First-principles data

La₂Cu₂In in P4/mbm, No. 127, crystal structure from r2SCAN; PBEsol; resistivity–mean free path product for transport along a, constant-λ approximation: 20.5 ×10⁻¹⁶ Ω m²; resistivity–mean free path product for transport along c, constant-λ approximation: 13.8 ×10⁻¹⁶ Ω m²; product of bulk resistivity and electron mean free path ρ0λ (constant λ, conductivity averaged over directions): 17.6 ×10⁻¹⁶ Ω m²
dipolar dissociation (DD) channel e⁻ + RuCl₂(NH₂) → Cl⁻ + [RuCl(NH₂)]⁺ + e⁻ (gas phase); PBE0-D3(BJ)//ωB97X-D3(BJ) (remark: not checked against measurements); thermodynamic threshold (T = 0 K): 7.99 eV
wurtzite ZnO in P6₃mc, No. 186, P_Zn defect, using elemental reference phases for the atomic chemical potentials; rev-vdW-DF2 with HSE06 band edges (remark: an unsure finite-size correction; not checked against measurements); formation energy with the Fermi level at midgap: -2.15 eV; energetically most favorable charge state, Fermi level halfway between VBM and CBM: 3 e
polar orthorhombic (Pca21) ZrO₂ with Ca on 3.12% of the cation sites and compensating vacancies on 1.56% of the O sites, coherently strained (111) film, 0% biaxial, disorder represented by one Zr₃₁CaO₆₃ quasirandom cell, single ferroelectric domain, 1-axis long, 3-axis parallel to the fluorite-referenced polarization; r2SCAN (remark: not checked against measurements); d33,f along the film normal: -2.57 pm/V
gas-phase insertion pathway from SiH(CH₃)₃ + SiH₂ to CH₃SiH₂SiH(CH₃)CH₃; r²SCAN-D4//ωB97X-D3(BJ) (remark: the same calculation in ωB97M-V missed its lab check on activation energies); 298 K activation enthalpy for the singlet channel measured from the separated-reactant asymptote: 11.7 kJ/mol
a-InZnO (In:Zn = 1:3), O atom (neighbours Zn at 1.98 Å (which has 4 O), In at 2.12 Å (5 O), In at 2.13 Å (5 O), In at 2.31 Å (6 O)), melt-quench model no. 2, without defects, 1 eV smearing, energy calibration from the experimental ZnO peak position; r²SCAN with half a core hole (remark: such values missed their lab check; a learned potential made the glass); leading-edge position of the O K-edge XAS at σ_abs = 0.25 Mb: 531.37 eV; centre of gravity of the oxygen K-edge X-ray absorption spectrum over 528–548 eV: 538.78 eV; location of the 1st of 3 maxima in the O K-edge absorption cross-section: 534.2 eV; energy of the 2nd of 3 maxima in the oxygen K-edge X-ray absorption spectrum: 539.5 eV; energy position of peak 3 of 3 in the O K-edge absorption spectrum: 545.6 eV
silver cluster (n = 2) on a bare TiN(100) substrate, lowest-energy structure found, unreacted with the surface; PBEsol (remark: the same calculation in r2SCAN+rVV10 missed its lab check); binding energy per atom relative to isolated adatoms (positive = bound): 0.22 eV; E_detach (one atom to an isolated adatom): 0.44 eV; E_f/atom, referenced to the bulk metal: 1.40 eV; mean adsorption energy per atom relative to free atoms (positive = exothermic): 1.68 eV
first intermediate in the aqueous cleavage of the Ge-Sn bond of Ge(OH)3-SnH3 (a cluster model of GeSn) by F⁻, 3 further explicit waters, etchant at 1 mol/L, associative path; at this point: adduct; B3LYP-D4/C-PCM; distance between the central Ge and the leaving Sn: 2.620 Å; new Ge–F bond length: 1.985 Å; new bond–leaving group bond angle: 88 deg